DFT results

r²SCANh predicts that TiGe2O6 (space group P42/mnm) has a static relative permittivity of 23.6.

r²SCAN predicts that rhombohedral Y₉AlGe₃S₂₁ (space group R3) has a ρ_calc of 3.92 g/cm3, a decomposition energy (negative if stable) of -4 meV per atom and a cohesive energy of 5.16 eV atom⁻¹.

r²SCAN gives a (123̄0)-oriented hexagonal Dy₂Mn₁₂P₇ surface (space group P6̄) a surface energy of 1.62 J m⁻².

r²SCAN predicts that a (301)-oriented tetragonal Cd₂SiS₄ surface (space group I4̄2m) has a surface energy of 0.38 J m⁻².

r²SCAN gives SrMg4Ge3 (space group P4/mmm) an elastic shear modulus of 43 GPa and an elastic modulus (E) of 102 GPa.

r²SCAN+rVV10 gives a (110)-oriented orthorhombic Cs₃In₂Sb₂ surface (space group Immm) a surface energy of 0.34 J m⁻².

HSE06+D3 gives rhombohedral Sr₂SCl₂ (space group R3̄m) a calculated energy band gap of 4.86 eV.

r²SCAN+rVV10 predicts that orthorhombic Sc₅As₄Te (space group Immm) has a current spin polarisation (positive for majority spin) of 0.00 %, a root-mean-square band velocity at EF of 6.12 10⁵ m/s, a minimum plasma frequency over all directions of 2.48 eV, an electron mean free path–resistivity product λρ_0 of 32.3 10⁻¹⁶ Ω m², a resistivity × electron MFP, best axis of 26.3 10⁻¹⁶ Ω m² and a ρλ along the worst axis of 47.6 10⁻¹⁶ Ω m².

harmonic phonons in HSE06 (as a correction to r²SCAN's) predicts that corundum-type Mg₄Nb₂O₉ has a HSE06 mean phonon frequency ⟨ω⟩ of 392.4 cm^-1, a harmonic ZPVE at the HSE06 level of 73.0 meV per atom, a phonon ω_min over cell-doubling q (HSE06, < 0 if imaginary) of 47 cm^-1 and a maximum phonon frequency (HSE06) of 825 cm^-1.

r²SCAN predicts that orthorhombic Sc₃AlSi₂ (space group Immm) has an Ep,mid/Ep,max of the three principal plasma energies of 0.69, a solar absorption efficiency of a flat surface of 50 %, a T_vis (daylight, 10 nm thick film) of 32 %, a plasmonic quality factor −ε1/ε2 at 633 nm of 0.00, a spectral reflectance at 633 nm of 48 % and a difference in %R between polarizations (λ = 633 nm) of 13 points.

r²SCAN gives Al2MoO6 (space group P42/mnm) a ρ_calc of 4.73 g/cm3, a decomposition energy (negative if stable) of 60 meV per atom and a cohesive energy of 6.03 eV atom⁻¹.

r²SCAN predicts that a (102)-oriented tetragonal ZnBeTe₂ surface (space group I4̄2d) has a surface energy of 0.37 J m⁻².

r²SCAN gives orthorhombic Ti₃CO₂ (space group Fddd) a ρ_calc of 5.23 g/cm3, a decomposition energy (negative if stable) of 51 meV per atom, a cohesive energy of 6.75 eV atom⁻¹ and a total density of states (TDOS) at EF of 0.40 per eV per atom.

r²SCAN gives Li2EuSiS4 (space group I-42m) a ρ_calc of 3.34 g/cm3, a decomposition energy (negative if stable) of -24 meV per atom and a cohesive energy of 4.28 eV atom⁻¹.

HSE06 with spin-orbit coupling predicts that orthorhombic CuNiSbS₃ (space group P2₁2₁2₁) has an Eg,dir − Eg (HSE06+SOC) of 0.00 eV and a SOC-induced band gap narrowing (HSE06) of 0.03 eV.

r²SCAN predicts that trigonal CaSiTeO₆ (space group P312) (temperature: 300) has a r2SCAN BTE lattice thermal conductivity along c at 300 K of 6.18 W/mK.